o-HfO2 [Pca21, #29], Ru interstitial migration, path: the lowest for long-range travel along one line, charge +1 / DFT-PBEsol (remark: a rival form or path lies close; the supercell may bias an open shell's anisotropy; not checked against measurements) / ΔP_min, lowest principal value of the transition-state elastic dipole tensor less the orientational average of the ground-state one (P > 0 for expansion): -5.8 eV / intermediate principal component of the activation elastic dipole, saddle point minus orientation-averaged ground state (positive if it expands the crystal): 3.1 eV / largest principal value of the saddle-point elastic dipole tensor relative to the orientationally averaged ground-state dipole tensor (positive for lattice expansion): 18.1 eV
WC-type TaN, vacancy-mediated Mg diffusion on the Ta sublattice, path: the lowest for long-range travel within one plane / DFT-PBEsol (remark: not checked against measurements) / ΔP_min, lowest principal value of the transition-state elastic dipole tensor less the orientational average of the ground-state one (P > 0 for expansion): -3.1 eV / intermediate principal component of the activation elastic dipole, saddle point minus orientation-averaged ground state (positive if it expands the crystal): -2.8 eV / largest principal value of the saddle-point elastic dipole tensor relative to the orientationally averaged ground-state dipole tensor (positive for lattice expansion): 6.0 eV
alpha-quartz SiO2, Be interstitial migration, path: the lowest for long-range travel along one line, charge +2 / DFT-HSE06 (remark: not checked against measurements) / ΔP_min, lowest principal value of the transition-state elastic dipole tensor less the orientational average of the ground-state one (P > 0 for expansion): -3.4 eV / intermediate principal component of the activation elastic dipole, saddle point minus orientation-averaged ground state (positive if it expands the crystal): -0.8 eV / largest principal value of the saddle-point elastic dipole tensor relative to the orientationally averaged ground-state dipole tensor (positive for lattice expansion): 0.6 eV
fcc Ir, vacancy-mediated Pd diffusion on the Ir sublattice, path: the lowest for long-range travel / DFT-PBEsol (remark: this method missed its lab check) / ΔP_min, lowest principal value of the transition-state elastic dipole tensor less the orientational average of the ground-state one (P > 0 for expansion): -1.4 eV / intermediate principal component of the activation elastic dipole, saddle point minus orientation-averaged ground state (positive if it expands the crystal): 5.4 eV / largest principal value of the saddle-point elastic dipole tensor relative to the orientationally averaged ground-state dipole tensor (positive for lattice expansion): 20.3 eV
α-Al2O3, vacancy-mediated F diffusion on the O sublattice, path: the lowest for long-range travel, charge +1 / DD-r²SCAN (remark: a rival form or path lies close; not checked against measurements) / ΔP_min, lowest principal value of the transition-state elastic dipole tensor less the orientational average of the ground-state one (P > 0 for expansion): -2.7 eV / intermediate principal component of the activation elastic dipole, saddle point minus orientation-averaged ground state (positive if it expands the crystal): 5.8 eV / largest principal value of the saddle-point elastic dipole tensor relative to the orientationally averaged ground-state dipole tensor (positive for lattice expansion): 10.9 eV
Pt [Fm-3m], B migration by the interstitial mechanism, path: the lowest for long-range travel / RPBE (remark: the same calculation in PBEsol missed its lab check) / ΔP_min, lowest principal value of the transition-state elastic dipole tensor less the orientational average of the ground-state one (P > 0 for expansion): -4.5 eV / intermediate principal component of the activation elastic dipole, saddle point minus orientation-averaged ground state (positive if it expands the crystal): 8.4 eV / largest principal value of the saddle-point elastic dipole tensor relative to the orientationally averaged ground-state dipole tensor (positive for lattice expansion): 8.4 eV
hexagonal close-packed Ti, H interstitial migration, path: the lowest for long-range travel / DFT-PBEsol (remark: a rival form or path lies close; this method missed its lab check) / ΔP_min, lowest principal value of the transition-state elastic dipole tensor less the orientational average of the ground-state one (P > 0 for expansion): -0.4 eV / intermediate principal component of the activation elastic dipole, saddle point minus orientation-averaged ground state (positive if it expands the crystal): 1.5 eV / largest principal value of the saddle-point elastic dipole tensor relative to the orientationally averaged ground-state dipole tensor (positive for lattice expansion): 3.1 eV
monoclinic ZrO2 [P21/c, #14], La interstitial migration, path: the lowest for long-range travel along one line, charge +3 / DFT-HSE06 (remark: a rival form or path lies close; not checked against measurements) / ΔP_min, lowest principal value of the transition-state elastic dipole tensor less the orientational average of the ground-state one (P > 0 for expansion): -13.5 eV / intermediate principal component of the activation elastic dipole, saddle point minus orientation-averaged ground state (positive if it expands the crystal): -9.8 eV / largest principal value of the saddle-point elastic dipole tensor relative to the orientationally averaged ground-state dipole tensor (positive for lattice expansion): 2.2 eV
Cu [Fm-3m, #225], vacancy-mediated Ta diffusion on the Cu sublattice, path: the lowest for long-range travel / DFT-PBEsol (remark: a rival form or path lies close; this method missed its lab check) / ΔP_min, lowest principal value of the transition-state elastic dipole tensor less the orientational average of the ground-state one (P > 0 for expansion): -6.4 eV / intermediate principal component of the activation elastic dipole, saddle point minus orientation-averaged ground state (positive if it expands the crystal): 0.4 eV / largest principal value of the saddle-point elastic dipole tensor relative to the orientationally averaged ground-state dipole tensor (positive for lattice expansion): 4.8 eV
rocksalt TiN, vacancy-mediated Nb diffusion on the Ti sublattice, path: the lowest for long-range travel / DFT-r2SCAN (remark: not checked against measurements) / ΔP_min, lowest principal value of the transition-state elastic dipole tensor less the orientational average of the ground-state one (P > 0 for expansion): -1.4 eV / intermediate principal component of the activation elastic dipole, saddle point minus orientation-averaged ground state (positive if it expands the crystal): 4.7 eV / largest principal value of the saddle-point elastic dipole tensor relative to the orientationally averaged ground-state dipole tensor (positive for lattice expansion): 30.3 eV
anatase TiO2 [I41/amd], Zr migration by the interstitial mechanism, path: the lowest for long-range travel, charge +4 / DFT-r2SCAN (remark: not checked against measurements) / ΔP_min, lowest principal value of the transition-state elastic dipole tensor less the orientational average of the ground-state one (P > 0 for expansion): -15.0 eV / intermediate principal component of the activation elastic dipole, saddle point minus orientation-averaged ground state (positive if it expands the crystal): -2.9 eV / largest principal value of the saddle-point elastic dipole tensor relative to the orientationally averaged ground-state dipole tensor (positive for lattice expansion): 6.5 eV
β-Si3N4, Fe interstitial migration, path: the lowest for long-range travel along one line, charge +1 / DFT-PBEsol (remark: the supercell may bias an open shell's anisotropy; not checked against measurements) / ΔP_min, lowest principal value of the transition-state elastic dipole tensor less the orientational average of the ground-state one (P > 0 for expansion): -1.2 eV / intermediate principal component of the activation elastic dipole, saddle point minus orientation-averaged ground state (positive if it expands the crystal): 0.9 eV / largest principal value of the saddle-point elastic dipole tensor relative to the orientationally averaged ground-state dipole tensor (positive for lattice expansion): 3.8 eV
bcc Mo, vacancy-mediated Pd diffusion on the Mo sublattice, path: the lowest for long-range travel / DFT-r2SCAN (remark: the same calculation in PBEsol missed its lab check) / ΔP_min, lowest principal value of the transition-state elastic dipole tensor less the orientational average of the ground-state one (P > 0 for expansion): -4.0 eV / intermediate principal component of the activation elastic dipole, saddle point minus orientation-averaged ground state (positive if it expands the crystal): 1.8 eV / largest principal value of the saddle-point elastic dipole tensor relative to the orientationally averaged ground-state dipole tensor (positive for lattice expansion): 4.1 eV
bixbyite In2O3 [Ia-3], Mg migration by the interstitial mechanism, path: the lowest for long-range travel, charge +2 / DFT-r2SCAN (remark: not checked against measurements) / ΔP_min, lowest principal value of the transition-state elastic dipole tensor less the orientational average of the ground-state one (P > 0 for expansion): -1.2 eV / intermediate principal component of the activation elastic dipole, saddle point minus orientation-averaged ground state (positive if it expands the crystal): 9.4 eV / largest principal value of the saddle-point elastic dipole tensor relative to the orientationally averaged ground-state dipole tensor (positive for lattice expansion): 12.3 eV
hexagonal GaN, W interstitial migration, path: the lowest for long-range travel within one plane, charge +2 / DFT-HSE06 (remark: a rival form or path lies close; the supercell may bias an open shell's anisotropy; not checked against measurements) / ΔP_min, lowest principal value of the transition-state elastic dipole tensor less the orientational average of the ground-state one (P > 0 for expansion): -10.5 eV / intermediate principal component of the activation elastic dipole, saddle point minus orientation-averaged ground state (positive if it expands the crystal): 3.2 eV / largest principal value of the saddle-point elastic dipole tensor relative to the orientationally averaged ground-state dipole tensor (positive for lattice expansion): 9.0 eV
Rh [Fm-3m, #225], O interstitial migration, path: the lowest for long-range travel / DFT-r2SCAN (remark: the same calculation in PBEsol missed its lab check) / ΔP_min, lowest principal value of the transition-state elastic dipole tensor less the orientational average of the ground-state one (P > 0 for expansion): -6.0 eV / intermediate principal component of the activation elastic dipole, saddle point minus orientation-averaged ground state (positive if it expands the crystal): 4.8 eV / largest principal value of the saddle-point elastic dipole tensor relative to the orientationally averaged ground-state dipole tensor (positive for lattice expansion): 4.8 eV
4H-SiC [P63mc, #186], La interstitial migration, path: the lowest for long-range travel within one plane, charge +3 / DFT-PBEsol (remark: not checked against measurements) / ΔP_min, lowest principal value of the transition-state elastic dipole tensor less the orientational average of the ground-state one (P > 0 for expansion): -17.0 eV / intermediate principal component of the activation elastic dipole, saddle point minus orientation-averaged ground state (positive if it expands the crystal): -5.9 eV / largest principal value of the saddle-point elastic dipole tensor relative to the orientationally averaged ground-state dipole tensor (positive for lattice expansion): 14.3 eV
MnP-type NiSi [Pnma], C migration by the interstitial mechanism, path: the lowest for long-range travel along one line / DFT-r2SCAN (remark: a rival form or path lies close; not checked against measurements) / ΔP_min, lowest principal value of the transition-state elastic dipole tensor less the orientational average of the ground-state one (P > 0 for expansion): -6.4 eV / intermediate principal component of the activation elastic dipole, saddle point minus orientation-averaged ground state (positive if it expands the crystal): -2.5 eV / largest principal value of the saddle-point elastic dipole tensor relative to the orientationally averaged ground-state dipole tensor (positive for lattice expansion): 15.1 eV
w-AlN, vacancy-mediated Sc diffusion on the Al sublattice, path: the lowest for long-range travel within one plane, charge -3 / DFT-r2SCAN (remark: a rival form or path lies close; not checked against measurements) / ΔP_min, lowest principal value of the transition-state elastic dipole tensor less the orientational average of the ground-state one (P > 0 for expansion): -14.6 eV / intermediate principal component of the activation elastic dipole, saddle point minus orientation-averaged ground state (positive if it expands the crystal): 0.7 eV / largest principal value of the saddle-point elastic dipole tensor relative to the orientationally averaged ground-state dipole tensor (positive for lattice expansion): 8.9 eV
wurtzite BeO [P63mc, #186], H interstitial migration, path: the lowest for long-range travel within one plane, charge +1 / DFT-r2SCAN (remark: a rival form or path lies close; not checked against measurements) / ΔP_min, lowest principal value of the transition-state elastic dipole tensor less the orientational average of the ground-state one (P > 0 for expansion): -5.2 eV / intermediate principal component of the activation elastic dipole, saddle point minus orientation-averaged ground state (positive if it expands the crystal): -3.0 eV / largest principal value of the saddle-point elastic dipole tensor relative to the orientationally averaged ground-state dipole tensor (positive for lattice expansion): 1.5 eV
CuAu-I ordered InGaAs2 [P-4m2], B migration by the interstitial mechanism, an ordered alloy, path: the lowest for long-range travel within one plane, charge +1 / DFT-PBEsol (remark: not checked against measurements) / ΔP_min, lowest principal value of the transition-state elastic dipole tensor less the orientational average of the ground-state one (P > 0 for expansion): -5.3 eV / intermediate principal component of the activation elastic dipole, saddle point minus orientation-averaged ground state (positive if it expands the crystal): -0.7 eV / largest principal value of the saddle-point elastic dipole tensor relative to the orientationally averaged ground-state dipole tensor (positive for lattice expansion): 6.3 eV
diamond-cubic Ge, W interstitial migration, path: the lowest for long-range travel, charge 0 / DFT-HSE06 (remark: a change of spin could lower the barrier; a rival form or path lies close; the same calculation in r2SCAN missed its lab check) / ΔP_min, lowest principal value of the transition-state elastic dipole tensor less the orientational average of the ground-state one (P > 0 for expansion): 6.4 eV / intermediate principal component of the activation elastic dipole, saddle point minus orientation-averaged ground state (positive if it expands the crystal): 7.1 eV / largest principal value of the saddle-point elastic dipole tensor relative to the orientationally averaged ground-state dipole tensor (positive for lattice expansion): 12.9 eV
wurtzite ZnO [P63mc], In migration by the interstitial mechanism, path: the lowest for long-range travel within one plane, charge +3 / DFT-r2SCAN (remark: depends on the cell's size; not checked against measurements) / ΔP_min, lowest principal value of the transition-state elastic dipole tensor less the orientational average of the ground-state one (P > 0 for expansion): -2.8 eV / intermediate principal component of the activation elastic dipole, saddle point minus orientation-averaged ground state (positive if it expands the crystal): -0.7 eV / largest principal value of the saddle-point elastic dipole tensor relative to the orientationally averaged ground-state dipole tensor (positive for lattice expansion): 3.0 eV
β-Ga2O3 [C2/m], Hf migration by the vacancy mechanism, path: the lowest for long-range travel along one line, on Ga's site, paired with a vacancy of Ga, charge -2 / DFT-HSE06 (remark: depends on the cell's size; not checked against measurements) / ΔP_min, lowest principal value of the transition-state elastic dipole tensor less the orientational average of the ground-state one (P > 0 for expansion): -6.0 eV / intermediate principal component of the activation elastic dipole, saddle point minus orientation-averaged ground state (positive if it expands the crystal): 0.7 eV / largest principal value of the saddle-point elastic dipole tensor relative to the orientationally averaged ground-state dipole tensor (positive for lattice expansion): 16.5 eV